Task: estimate the HISS result for a-ZrO2/a-Al2O3 interface with a nearby oxygen vacancy (mixed Al/Zr coordination (2 Al, 1 Zr), 0.5 Å inside a-Al2O3 from interface 2) (remark: one site in one model; shallow levels aren't counted; a nearby site is lower; a lower state of another sort isn't counted; a lower structure may be missing).
Answer: equilibrium trap charge state with EF at Ev of a-ZrO2 2 e and stable charge state at the CBM of amorphous ZrO2 0.00 e

Task: estimate the hybrid DFT (HSE06) result for H interstitial near the amorphous ZrO2/amorphous SiO2 interface (depth of 4.6 Å in amorphous ZrO2 from interface 1, 1 O neighbor(s) in charge state +1, 3 Zr neighbor(s) in charge state -1) (remark: one site in one model; shallow levels aren't counted; its depth differs with its charge).
Answer: equilibrium trap charge state with EF at Ev of a-ZrO2 1 e and stable charge state at the CBM of amorphous ZrO2 -1 e